Computed values

Mn3PdP4 (space group P21/m) by r²SCAN → density 6.35 g/cm³, energy above competing phases 50 meV/atom, cohesive energy 3.91 eV/atom, states at Fermi level 0.46 per eV per atom
(110)-oriented Cu3Au-type VPt3 surface by r²SCAN → work function 4.8 eV